DFT results

We ran r2SCAN on Al on Ge's site next to N on O's site in rutile GeO2 in P42/mnm (charge +4, C1 symmetry, local vibrational mode: the highest of 4 found about its light atoms) (remark: its lab check passed, but had no case like this; the defect has a further local mode, which wasn't calculated; further local modes may be missing) and found that its Δω_harm (¹⁴N → ¹⁵N at the defect N) is -21.5 cm-1 and its harmonic wavenumber shift Δν for ¹⁸O-for-¹⁶O substitution at one oxygen atom 1.26 Å from the defect's nitrogen is -21.3 cm-1.